{"compound": "gaseous Mg(NMe2)", "system": "name: (dimethylamido)magnesium", "method": "G0W0@ωB97X-D3(BJ)//ωB97X-D3(BJ)", "remark": "not checked against measurements", "electron binding energy of occupied level 7, numbered downward from the highest with degenerate levels taken together [eV]": 14.4, "electron binding energy of occupied level 8, numbered downward from the highest with degenerate levels taken together [eV]": 14.8, "electron binding energy of occupied level 9, numbered downward from the highest with degenerate levels taken together [eV]": 15.2, "electron binding energy of occupied level 10, numbered downward from the highest with degenerate levels taken together [eV]": 19.3, "electron binding energy of occupied level 11, numbered downward from the highest with degenerate levels taken together [eV]": 22.2, "electron binding energy of occupied level 12, numbered downward from the highest with degenerate levels taken together [eV]": 26.4}
{"compound": "zincblende SiGe", "space_group": "#216", "system": "substitutional cadmium on the silicon site, an ordered alloy, charge -1, spin 1/2, about Cs symmetry, nucleus: Si with 4 Ge at 2.40 Å, 5.95 Å from the atom with the most spin, mean of 2 alike", "method": "DD-PBE0 on HSE06 geometries", "remark": "sensitive to the k-mesh; the isotropic part lacks core polarization", "A_iso(²⁹Si) [MHz]": -7.41, "axial spin-dipolar term b of the ²⁹Si A-tensor (A∥ = a_iso + 2b) [MHz]": -2.16}
{"compound": "O vacancy near the interface of SiO2 on Si0.75Ge0.25(001) at the in-plane lattice constant of Si", "system": "5.7 Å into the amorphous SiO2 from interface 1, total charge 0, reaction: Si-Si + a free H atom → Si• + H-Si, or a bridge of H", "method": "r2SCAN+rVV10", "remark": "one path at one site in one model; not checked against measurements", "E_TS relative to the isolated neutral site and a free H atom [eV]": -0.15, "final-state energy vs. neutral site plus a gas-phase H atom [eV]": -1.80}
{"compound": "amorphous In-Zn oxide (In:Zn = 1:5)", "system": "Zn atom (bonded to 4 O; 3.16 Å from the defect) at interstitial H (charge +1; as a hydroxyl; nearest metals Zn at 2.2 Å, Zn at 2.4 Å, Zn at 2.4 Å, Zn at 2.7 Å and In at 2.7 Å)", "method": "HSE06 on r2SCAN geometries", "remark": "such values missed their lab check; a learned potential made the glass; includes a lasting rearrangement of the glass", "⁶⁷Zn quadrupolar coupling constant C_Q [MHz]": 34.8}
{"compound": "corundum (alumina)", "system": "nitrogen–silicon complex (N(O)–Si(Al)), charge +1, spin 1/2, about C1 symmetry, nucleus: Al with 5 O at 1.82 to 1.99 Å and 1 N at 2.16 Å, 2.16 Å from the atom with the most spin", "method": "HSE", "remark": "the isotropic part lacks core polarization", "²⁷Al principal hyperfine constant A_ii (smallest in magnitude) [MHz]": -2.15, "principal ²⁷Al hyperfine coupling of second-largest magnitude [MHz]": -2.27, "²⁷Al principal hyperfine constant A_ii (largest in magnitude) [MHz]": 8.46}
{"compound": "gaseous SnMe3(CF3)", "system": "name: trimethyl(trifluoromethyl)tin", "method": "binary-encounter-Bethe (BEB) theory on G0W0 levels//ωB97X-D3(BJ)", "remark": "not checked against measurements", "total electron-impact ionization cross section at 12 eV [Å²]": 0.401, "total electron-impact ionization cross section at 15 eV [Å²]": 1.54, "total electron-impact ionization cross section at 20 eV [Å²]": 5.22, "total electron-impact ionization cross section at 30 eV [Å²]": 11.1, "total electron-impact ionization cross section at 50 eV [Å²]": 16.3, "total electron-impact ionization cross section at 70 eV [Å²]": 17.8}
{"compound": "hydroxylated (-111) surface of monoclinic HfO2 with 2.3 terminal and 2.3 bridging OH groups per nm²", "system": "Sn atom (in C6H18N3Sn; bonded to 3 N, and to 2 O of the surface) of the adsorbed product of the step O-H* + Sn(NMe2)4 → O-Sn(NMe2)3* + HNMe2, coverage 0.76 × 10¹⁴ cm⁻²", "method": "r2SCAN+rVV10", "remark": "the product may have lower forms", "shortest Sn–N bond length [Å]": 2.05, "longest Sn–N bond [Å]": 2.14, "shortest Sn–O bond length to the surface [Å]": 1.96, "longest adsorbate–surface Sn–O bond [Å]": 2.24, "vertical distance above the highest heavy atom of the adsorbate-free surface [Å]": 0.9}
{"compound": "ruthenium aluminide", "space_group": "#221", "system": "substitutional antimony on the ruthenium site", "method": "optB86b-vdW on r2SCAN geometries", "remark": "not checked against measurements; may not be converged with the cell's size", "heat of solution of antimony (references: bulk Sb and bulk Ru) [eV]": 1.60}
{"compound": "niobium disilicide", "space_group": "#180", "system": "interstitial tin (Sn(i)) diffusion", "method": "r²SCAN", "μ(Sn) in the lowest-energy state [μ_B]": 0, "defect-induced volume change upon relaxation, lowest-energy state [Å^3]": 26.5, "shortest Sn-Si distance in the lowest-energy state [Å]": 2.68, "shortest Sn-Nb distance in the lowest-energy state [Å]": 2.71}
{"compound": "polar orthorhombic (Pca21) ZrO2 with Na on 6.25% of the cation sites and compensating vacancies on 4.69% of the O sites", "system": "stress-free, one quasi-random Zr30Na2O61 cell", "method": "r²SCAN", "remark": "not checked against measurements", "Hill bulk modulus, B_H [GPa]": 186, "Hill average of the shear modulus, μ_H [GPa]": 86}
{"compound": "B–N bond cleavage in B(NH2)2–NHB(NH2)2 (cluster model of BN) by aqueous HF2⁻", "system": "plus 3 explicit H2O, etchant conc. 1 M, proceeding associatively", "method": "PBE0-D3(BJ)/SMD//B3LYP-D4", "remark": "this method missed its lab check", "free energy of the product complex with respect to the isolated reactants at 25 °C [kJ/mol]": -8.5}
{"compound": "layered hexagonal (held flat) GaN with Sr on 12.5% of the cation sites and Hf on 12.5% of the cation sites", "system": "stress-free, one quasi-random Ga36Sr6Hf6N48 cell", "method": "GGA-PBEsol", "remark": "not checked against measurements", "energy referenced to the wurtzite polymorph [meV per formula unit]": 302.6}
{"compound": "wurtzite gallium nitride", "system": "ruthenium interstitial, charge +1, spin 1/2, about Cs symmetry, nucleus: N with 4 Ga at 1.90 to 2.07 Å and 1 Ru at 2.33 Å, 2.33 Å from the atom with the most spin", "method": "HSE", "remark": "this charge is never the stable one", "¹⁴N isotropic hyperfine coupling constant [MHz]": 43.8, "nitrogen-14 anisotropic hyperfine parameter (A∥ − a)/2 [MHz]": 3.48, "C_Q(¹⁴N) [MHz]": 0.66, "electric field gradient asymmetry parameter": 0.18, "spin-up minus spin-down electron count in the atom's Voronoi cell [electrons]": 0.080, "s-orbital spin population in the atom's PAW sphere [electrons]": 0.014}
{"compound": "wurtzite aluminum nitride", "system": "substitutional palladium on the aluminum site, charge +2, spin 1/2, about Cs symmetry, nucleus: Al with 4 N at 1.86 to 1.90 Å, 3.21 Å from the atom with the most spin, mean of 2 alike", "method": "HSE", "²⁷Al nuclear quadrupole coupling constant (NQCC) [MHz]": 5.50, "electric field gradient asymmetry parameter": 0.54, "spin-up minus spin-down electron count in the atom's Voronoi cell [electrons]": 0.008, "spin-up minus spin-down p occupation in the atom's PAW sphere [electrons]": 0.001, "d-projected spin magnetization within the atom's PAW sphere [electrons]": 0.004}
{"compound": "pristine W(110)", "system": "band of the antisymmetric C-H stretch of CH3 bonded to C (the higher in wavenumber of 2 such; 2 modes per cell) at the reacting site after the step Ru(dmbd)(CO)3 → Ru(dmbd)(CO)2* + CO* (dmbd = 2,3-dimethylbutadiene), cell area 1.1 nm²", "method": "r2SCAN+rVV10", "remark": "such values missed their lab check in r2SCAN+rVV10; the product may have lower forms", "harmonic frequency ω of the band's lowest-frequency mode [cm-1]": 3106, "highest harmonic frequency in the band [cm-1]": 3137}
{"compound": "clean m-ZrO2(-111)", "system": "surface O atom (bonded to H and 2 Zr; donating an H bond to I; 0.1 Å above the adsorbate-free surface's top heavy atom) beside reacted HI (split into I (on Zr) and H (on O)), coverage 0.75 × 10¹⁴ cm⁻²", "method": "HSE06 ΔSCF on r2SCAN+rVV10 geometries", "remark": "its lab check passed, but had no case like this; other products may be lower", "O 1s binding energy (referenced to the vacuum level of the adsorbate-free surface, calibrated to one measured line) [eV]": 536.55, "oxygen 1s core-electron binding energy shift (ΔCEBE) from the same level in the substrate [eV]": 1.37}
{"compound": "Ta_Si defect 2.1 Å beneath the Sc-terminated (010) surface of ScSi", "system": "lattice parameters c < a < b, Ta relaxed off-site", "method": "rev-vdW-DF2", "remark": "this method missed its lab check on pure metals; a host atom moved far off its site; reference state: run without spin, though it may be magnetic", "segregation energy E_seg with respect to the same type of site at a depth of 5.4 Å (negative if this site is favoured) [eV]": -0.57}
{"compound": "zinc-blende InP", "space_group": "F-43m", "system": "Tc on In's site, in its lowest form at each charge", "method": "DD-r2SCAN", "isotropic elastic dipole in charge state +1 with the Fermi level at the VBM (positive for lattice expansion) [eV]": -5.4}
{"compound": "ZrSiO4", "space_group": "I41/amd", "system": "F on O's site next to a vacancy of O, in its lowest form at each charge", "method": "HSE", "remark": "not checked against measurements", "trace of the relaxation volume tensor for q = -1, E_F at the VBM [Å^3]": 0.1, "Ω_rel for q = -1 with E_F at the conduction-band minimum [Å^3]": -4.3, "change in formation energy per unit tensile biaxial strain in the (001) plane for charge state -1 with the Fermi level at the valence band maximum [meV/%]": -6, "rate of change of the formation energy with uniaxial-stress tensile strain along [100], q = -1, Fermi energy at the valence band edge, lowest value over orientations [meV/%]": -23, "strain coefficient of the formation energy (tension positive) for uniaxial loading along [100] with free lateral relaxation, most positive over orientations, charge -1, Fermi level at E_V [meV/%]": 17}
{"compound": "titanium silicon carbide", "space_group": "#194", "system": "interstitial lithium (Li(i)) diffusion", "method": "r²SCAN", "net Bader charge of the Li atom in the transition state [e]": 0.80, "magnetic moment of Li at the transition state [μ_B]": 0, "saddle-point relaxation volume [Å^3]": 9.7, "minimum Li-Si distance at the transition state [Å]": 2.15, "minimum Li-Ti distance at the transition state [Å]": 2.44}
{"compound": "the aqueous cleavage of the Si-O bond of Si(OH)2F-OSi(OH)3 (a cluster model of SiO2) by HF", "system": "6 further explicit waters, etchant at 1 mol/L, associative path", "method": "ωB97M-V/SMD//B3LYP-D4", "remark": "this method missed its lab check", "Gibbs free energy of the reactant complex relative to the separated reactants at 25 °C [kJ/mol]": 5.3, "G(TS1) − G(separated reactants) for Si–F formation at 25 °C [kJ/mol]": 29.5, "Gibbs energy change from the separated reactants to the first intermediate (adduct) at 25 °C [kJ/mol]": 5.1, "Gibbs free energy of the second transition state (H transfer) relative to the separated reactants at 25 °C [kJ/mol]": 30.9, "relative free energy at 25 °C of the adduct formed as the second intermediate, with the sum of the isolated reactants set to zero [kJ/mol]": 29.4, "TS3 free energy vs. free reactants (Si-O bond rupture, 25 °C) [kJ/mol]": 29.5}
{"compound": "restructured C54 TiSi2(001) with 11.5 Br nm⁻² adsorbed on the initially bare surface", "system": "removal of one surface atom as TiBr4(g), 1.57 nm² surface cell", "method": "rev-vdW-DF2//r2SCAN+rVV10", "remark": "not checked against measurements; a rebuilt layer, which a real surface needn't reach; an upper bound", "ΔE_rem (minimum over sites found, any ligands supplied by the surface) [eV]": 0.34}
{"compound": "the aqueous cleavage of the Si-O bond of Si(OH)2-O in the ring Si(OH)2O(Si(OH)2O)2 (a cluster model of strained SiO2) by water (helped by H3PO4)", "system": "3 further explicit waters, etchant at 1 mol/L, associative path", "method": "LC-ωPBE-D3(BJ)/SMD//B3LYP-D4", "remark": "this method missed its lab check", "Gibbs free energy of the reactant complex relative to the separated reactants at 25 °C [kJ/mol]": 4.2, "free energy of the product complex with respect to the isolated reactants at 25 °C [kJ/mol]": 22.7}
{"compound": "gas-phase dissociative electron attachment e⁻ + Ge(hmds)(OH) → Ge(OH) + hmds⁻", "system": "hmds: bis(trimethylsilyl)amido", "method": "r2SCAN-D4//ωB97X-D3(BJ)", "remark": "not checked against measurements", "thermochemical reaction threshold ΔE(0 K) [eV]": 1.28}
{"compound": "In-Ga-O in the amorphous phase (In:Ga at. ratio 1:5)", "system": "In atom (bonded to 6 O; 3.66 Å from the defect) at interstitial H (charge -1; as a hydroxyl; nearest metals Ga at 2.4 Å, In at 2.6 Å, Ga at 2.7 Å, Ga at 2.9 Å and Ga at 2.9 Å)", "method": "r²SCAN", "remark": "such values missed their lab check, which had only other elements; a learned potential made the glass; metals trap two of the electrons, and in HSE06 such forms are almost never as stable as charge +1; the sign means little, as η is near 1", "¹¹⁵In quadrupolar coupling constant C_Q [MHz]": 230, "quadrupolar asymmetry parameter η_Q": 0.99}
{"compound": "Zn0.67Mg0.33O with 8.33% cation-site Ga doping compensated by 4.17% cation-site vacancies in the layered-hexagonal (h-BN-type) phase, layers held planar", "system": "zero external stress, random alloy modelled by one Zn26Mg16Ga4O48 SQS", "method": "GGA-PBEsol", "remark": "not checked against measurements", "energy referenced to the wurtzite polymorph [meV per formula unit]": 16.4}
{"compound": "amorphous AlOF", "system": "ligand transfer F* + SiBr4 → Br* + SiFBr3, which hands Br to a top Al atom (originally bonded to 4 F and 2 O), 1.39 nm² surface cell", "method": "transition-state theory on RPBE//r2SCAN+rVV10", "remark": "r2SCAN+rVV10 missed its lab check on barriers; a lower path may exist; one site of one small amorphous model; the barrier may be largely the molecule's release from another site; the starting site has a lower form", "base-10 logarithm of the forward rate per unoccupied site in s⁻¹, from the gas at 1 Torr, 150 °C": -26.5, "base-10 logarithm of the forward rate per unoccupied site in s⁻¹, from the gas at 1 Torr, 250 °C": -21.5, "base-10 logarithm of the forward rate per unoccupied site in s⁻¹, from the gas at 1 Torr, 350 °C": -18.0}
{"compound": "bare wurtzite ZnO(10-10)", "system": "ordered monolayer of the phosphonic acid C6H2F5O3P (R-PO(OH)2 → RPO3H* + H*, R = pentafluorophenyl, H* on a surface anion)", "method": "optB88-vdW on rev-vdW-DF2 geometries", "remark": "this kind of calculation missed its lab check; at one density or more, protons moved, so the layer isn't quite the equation's product", "packing density with the lowest energy per molecule among 2.39, 2.98 and 3.98 [molecules/nm²]": 2.39}
{"compound": "Be at the Σ3 symmetric tilt boundary with (111) boundary plane and [1-10] tilt axis in fcc Cu", "system": "area per solute atom of 0.66 nm²", "method": "GGA-PBEsol", "remark": "the same calculation in r2SCAN missed its lab check", "E_seg at the most favorable segregation site, relative to a substitutional site in bulk Cu (negative if bound) [eV]": -0.01}
{"compound": "amorphous phase of In-Ga-Zn-O with 2:1:3 cation stoichiometry", "system": "In atom (bonded to 5 O; to 6 O without the defect; 2.60 Å from the defect) at an O vacancy with one H 2.6 Å away (charge -1; as H on metal; the missing O was bonded to 3 In and 1 Zn; the metals nearest to the vacant site are In at 1.8 Å, Zn at 2.3 Å, In at 2.3 Å, In at 2.6 Å and Zn at 2.8 Å)", "method": "LAK on r2SCAN geometries", "remark": "such values missed their lab check, which had only other elements; a learned potential made the glass; it may ionize in a larger cell; metals trap two of the electrons, and in HSE06 such forms are almost never as stable as charge +1", "¹¹⁵In quadrupolar coupling constant C_Q [MHz]": 232}
{"compound": "a shorted capacitor of polar (Pca21) Hf0.5Zr0.5O2 (001) on Ti-ended TiN(111) and under Nb-ended NbN(111)", "system": "8 cation planes thick, ordered alloy, rock-salt TiN and rock-salt NbN strained to fit the film, abrupt single-domain model, polarization counted from cubic fluorite, polarized toward the top interface, at the interface that the polarization points toward", "method": "r2SCAN+rVV10", "remark": "not checked against measurements; an electrode reconstructed; the film reconstructed here", "number of contacts per unit area between film O and electrode Nb atoms [per nm²]": 18.9, "shortest O(film)–Nb(electrode) distance [Å]": 2.12, "average length of interfacial contacts between O atoms of the film and Nb atoms of the electrode [Å]": 2.22, "number of contacts per unit area between film Zr and electrode N atoms [per nm²]": 1.3, "shortest Zr(film)–N(electrode) distance [Å]": 2.14, "average length of interfacial contacts between Zr atoms of the film and N atoms of the electrode [Å]": 2.14}
{"compound": "HZO", "space_group": "#7", "system": "nitrogen interstitial, net magnetization 0 μB (q = +5), 1 μB (q = +4), metastable geometry for q = +5", "method": "HISS", "remark": "a lower electronic state was found; one charge is never the lowest (negative U); an unsure charge correction; other motions may carry the capture; a lower structure may be missing; such barriers missed their lab check, and real ones can be far lower", "Marcus-theory energy barrier to electron capture, initial charge +5 [eV]": 2.48}